Simulation summary

At the DFT-HSE06 level, trigonal HfSi3O8 (space group P3, #143) (at 1.5 GPa) shows a calculated lowest direct band-gap energy E_dir of 6.871 eV.